First-principles data

Compound	System	Theory	Remark	Result
Ni(PF3)2 adsorbed on Al-terminated NiAl(100)	-	rev-vdW-DF2	-	d_min(Ni–Al), adsorbate Ni to surface Al 2.47 Å; minimum Ni(ads)-Ni(surf) bond distance 2.77 Å; adsorbate Ni–P bond length 2.08 Å; longest F-P bond length in the adsorbate 1.60 Å
Ni(tmeda)(CH3)Cl adsorbed on Al-terminated Ni2Al3(10-11)	tmeda: tetramethylethylenediamine	rev-vdW-DF2	a bond is so stretched that an adsorbate may be little more than its pieces	d_min(Ni–Al), adsorbate Ni to surface Al 2.35 Å; d_min(C–Al), adsorbate C to surface Al 2.06 Å; d_min(N–Al), adsorbate N to surface Al 2.27 Å; d_min(Cl–Al), adsorbate Cl to surface Al 2.39 Å; adsorbate Ni–N bond length 2.22 Å; longest C-N bond length in the adsorbate 1.50 Å